{"compound": "bare wurtzite ZnO(10-10)", "system": "F atom (bonded to 2 Zn of the surface) of reacted NF3 (split into FN (on O) and 2 × F (on Zn)), coverage 0.75 per nm²", "method": "r2SCAN+rVV10", "remark": "other products may be lower", "shortest F(adsorbate)–Zn(surface) bond length [Å]": 1.90, "largest F(adsorbate)–Zn(surface) bond distance [Å]": 2.10, "height relative to the topmost heavy atom of the surface before adsorption [Å]": 1.4}